## TiPdGe (P4/nmm)
PET-OMAD-S (machine-learned potential) results
c11: 148.7 GPa
c12: 141.4 GPa
c13: 96.43 GPa
c33: 281.3 GPa
c44: -33.70 GPa

## AgCuPdSn (F-43m)
PET-MAD-S 1.6 (machine-learned potential) results
c11: 100.0 GPa
c12: 106.4 GPa
c44: 44.32 GPa

## NiSi2 (Fm-3m)
GFN1-xTB (tight binding) results
c11: 96.55 GPa
c12: 97.38 GPa
c44: 18.53 GPa

## Cu2PdSn (Fm-3m)
PET-OMat-S (machine-learned potential) results
c11: 112.4 GPa
c12: 124.0 GPa
c44: 62.79 GPa

## ZnS (P42/mnm)
WC results
c11: 69.51 GPa
c12: 74.21 GPa
c13: 58.11 GPa
c33: 137.5 GPa
c44: 25.50 GPa

## RuSi2 (Fm-3m)
MACE-MPA-0 (machine-learned potential) results
remark: doubtful: the cell is unstable against strain in DFT
c11: 121.9 GPa
c12: 171.8 GPa
c44: 18.74 GPa

## Sc2InGaS6 (P-3m1)
SevenNet-l3i5 (machine-learned potential) results
c11: 85.93 GPa
c12: 91.14 GPa
c13: 34.11 GPa
c33: 121.6 GPa
c44: 26.83 GPa

## WNi2Cu (Fm-3m)
PET-OMat-S (machine-learned potential) results
c11: 220.8 GPa
c12: 240.4 GPa
c44: 122.5 GPa

## Pb3Si5C4 (P3m1)
PET-OMat-S (machine-learned potential) results
c11: 117.4 GPa
c12: 44.09 GPa
c13: 29.87 GPa
c33: 116.6 GPa
c44: -4.93 GPa

## InBN2 (R3m)
PBE results
remark: doubtful: the cell is unstable against strain in DFT
c11: -928.0 GPa
c12: 1255 GPa
c13: 102.1 GPa
c33: 503.4 GPa
c44: 20.88 GPa

## LiNbCl3 (P63/mmc)
r²SCAN results
c11: 44.00 GPa
c12: 35.59 GPa
c13: 12.23 GPa
c33: 64.01 GPa
c44: -1.11 GPa

## Mo6NiS8 (R-3)
SevenNet-l3i5 (machine-learned potential) results
c11: 81.60 GPa
c12: 47.92 GPa
c13: 44.02 GPa
c33: 216.8 GPa
c44: 17.34 GPa

## MgSnO2 (P4mm)
optB88-vdW results
c11: 94.20 GPa
c12: 77.15 GPa
c13: 9.61 GPa
c33: 14.96 GPa
c44: -3.88 GPa

## LaLuO3 (P3m1)
SevenNet-l3i5 (machine-learned potential) results
remark: doubtful: the cell is unstable against strain in DFT
c11: 191.5 GPa
c12: 141.0 GPa
c13: 75.83 GPa
c33: 139.8 GPa
c44: 56.04 GPa

## Al2ZnSnO6 (P-6m2)
rigid-ion Morse (force field) results
c11: -312.8 GPa
c12: 855.7 GPa
c13: 104.4 GPa
c33: 286.5 GPa
c44: 36.20 GPa

## PtPdCo4 (R-3m)
EAM (force field) results
c11: 279.0 GPa
c12: 155.3 GPa
c13: 38.91 GPa
c33: 349.7 GPa
c44: -46.65 GPa

## PtGe (F-43m), under 4 GPa pressure
MACE-MPA-0 (machine-learned potential) results
c11: 124.8 GPa
c12: 120.0 GPa
c44: -4.26 GPa

## CaZnO2 (P-6m2)
rigid-ion Morse (force field) results
c11: 105.2 GPa
c12: 143.6 GPa
c13: 50.82 GPa
c33: 235.1 GPa
c44: 50.82 GPa

## Ag2CuSn (Fm-3m)
PET-OMat-S (machine-learned potential) results
c11: 70.75 GPa
c12: 87.21 GPa
c44: 30.97 GPa

## Li2AgSb (Fm-3m)
LDA results
remark: doubtful: differences from other cells or methods may come from unequal k-meshes, smearings or other settings
c11: 50.21 GPa
c12: 58.99 GPa
c44: 50.27 GPa

## ZrSi5N8 (I-4)
PET-MAD-S 1.6 (machine-learned potential) results
c11: 264.3 GPa
c12: 299.2 GPa
c13: 189.8 GPa
c33: 273.0 GPa
c44: 127.3 GPa

## K2CoPdF6 (P4/mmm)
CHGNet 0.3.0 (machine-learned potential) results
c11: 108.9 GPa
c12: 30.17 GPa
c13: 29.44 GPa
c33: 116.9 GPa
c44: -13.19 GPa

## Y4As2Te3 (P-6m2)
MACE-MPA-0+D3(BJ) (machine-learned potential) results
c11: -48.83 GPa
c12: 172.6 GPa
c13: 22.83 GPa
c33: 85.60 GPa
c44: 6.96 GPa

## TlLi3H8N4 (I-4)
PET-OMAD-S (machine-learned potential) results
c11: 32.14 GPa
c12: 10.85 GPa
c13: 10.36 GPa
c33: 42.21 GPa
c44: -217.1 GPa

## Mo3Sn (P63/mmc)
SevenNet-0 (machine-learned potential) results
c11: 222.3 GPa
c12: 194.9 GPa
c13: 136.7 GPa
c33: 226.6 GPa
c44: -4.28 GPa

## NiPtAg2Au4 (P4/mmm)
PET-OMat-S (machine-learned potential) results
c11: 216.2 GPa
c12: 60.33 GPa
c13: 133.2 GPa
c33: 157.8 GPa
c44: 58.88 GPa

## LiCuCl2 (R-3m)
SevenNet-0 (machine-learned potential) results
remark: doubtful: the cell is unstable against strain in DFT
c11: 64.63 GPa
c12: 46.83 GPa
c13: 26.11 GPa
c33: 77.70 GPa
c44: -16.18 GPa

## ZrVNiSi2 (I-4m2)
SevenNet-0 (machine-learned potential) results
c11: 171.5 GPa
c12: 173.9 GPa
c13: 145.8 GPa
c33: 251.8 GPa
c44: 55.52 GPa

## HfZrNiAl (F-43m)
PET-OMat-S (machine-learned potential) results
c11: 102.6 GPa
c12: 104.5 GPa
c44: -31.33 GPa

## BaO (P4/nmm)
LDA results
remark: doubtful: the cell is unstable against strain in DFT
c11: 82.92 GPa
c12: 127.5 GPa
c13: 18.87 GPa
c33: 75.36 GPa
c44: 18.73 GPa

## La2CuP2Se (P-6m2)
MACE-MPA-0 (machine-learned potential) results
c11: 61.56 GPa
c12: 29.01 GPa
c13: 36.63 GPa
c33: 113.3 GPa
c44: -19.86 GPa

## Sr2HgOsO6 (Fm-3m)
MACE-MPA-0 (machine-learned potential) results
c11: 180.0 GPa
c12: 83.44 GPa
c44: -515.0 GPa